Ba4AgAuO4F2 (C2/m)
functional: N12-SX
remark: doubtful: it includes the strain energy of another functional's geometry
ΔE_mix vs. R3̄m Ba₂AuO₂F and R3̄m Ba₂AgO₂F: -0.301 meV atom⁻¹